DFT results

According to r²SCAN and HSE06, Ba1 Ir1 O6 Pt1 [P312] has a longitudinal piezoelectric e constant maximised over direction of 0.17 C m⁻², a maximum longitudinal piezoelectric coefficient d<sub>33</sub>* of 3.1 pC/N, a largest shear piezoelectric modulus d of 7.1 pC/N, an absolute value of the hydrostatic piezoelectric charge coefficient of 0.0 pC/N, a maximum g<sub>33</sub> over all directions of 23.5 mV m/N and a largest electromechanical coupling k_t² of 0.1 %.